{"compound": "trigonal CaMg2As2", "space_group": "P-3m1", "method": "HSE06 hybrid DFT", "calculated minimum direct band gap [eV]": 2.42}